Compound & Space group & Functional & Shear modulus [GPa] & Young's modulus [GPa] \\
\hline
hexagonal Ga6Te5Se & P-62m, No. 189 & r2SCAN+rVV10 & 17 & 42 \\
orthorhombic NbGaGe & Cmcm, No. 63 & r2SCAN & 96 & 236 \\
tetragonal KTlLa4O4Te3 & I4mm, No. 107 & PBEsol & 22 & 56 \\
tetragonal KRu2S2 & I4/mmm, No. 139 & r2SCAN & 38 & 97 \\
monoclinic MgV2O6·2H2O & C2/m, No. 12 & r2SCAN+rVV10 & 35 & 88 \\
monoclinic CsRbSiTe3 & P2_1/c, No. 14 & r2SCAN+rVV10 & 5 & 13 \\
orthorhombic CaNiGe & Pnma, No. 62 & r2SCAN & 38 & 98 \\
Zn2Sn3Sb2O13 & P-1 & r2SCAN & 69 & 180 \\
orthorhombic Hf6MnRu5 & Immm, No. 71 & r2SCAN & 105 & 268 \\
cubic TaCu3Po4 & P-43m, No. 215 & r2SCAN+rVV10 & 21 & 53 \\
tetragonal Zr2CN & P4/mmm, No. 123 & r2SCAN & 184 & 443 \\
hexagonal HfGe2 (hafnium digermanide) & P6_222, No. 180 & r2SCAN+rVV10 & 98 & 234 \\